Calculated properties

compound  symmetry  case  functional  remark  result
Ga3PAs2  #5  (100) surface, 11.8 Å film  DFT-r2SCAN  -  surface energy σ 0.80 J/m^2
ErAu4  #87  -  r2SCAN-L  -  magnetic moment 0.55 μB per atom
Bi2PbSnO6  R3  -  mBJ  doubtful  harmonic average of the effective mass of holes over crystal directions 1.465 m₀
Zr3InCN  #164  neutral Zr vacancy (next to 3 C), 36-atom cell  DFT-PBEsol  -  electronic density of states near the Fermi level (within about 0.4 eV) 0.434 states/eV per atom
α-SnO  #129  Sn-site Ti, 1 in 16  DFT-HSE06  -  largest on-site spin moment 0.468 μB
Ta2Re2W3  #8  -  DFT-HSE06  -  formation enthalpy -0.19 eV atom⁻¹
Ga2GeS  #122  -  SevenNet-0 (machine-learned potential)  -  bulk modulus K 42 GPa
CaPtGe  #44  (100) surface, 10.8 Å film  SCAN+rVV10  -  electronic density of states near the Fermi level (within about 0.2 eV) 0.394 states/eV per atom